Calculated properties

At the r2SCAN+rVV10 level, a surface Ir atom (bonded to 9 Ir, and to S of the adsorbate; 0.1 Å above the adsorbate-free surface's top heavy atom) beside intact adsorbed MeSH on clean Ir(111) surface (adsorbed at a surface density of 0.98 × 10¹⁴ per cm²) shows a shortest Ir–Ir bond of 2.73 Å, an Ir-Ir bond length (max) of 2.76 Å and a length of the Ir-S bond to the adsorbed species of 2.31 Å.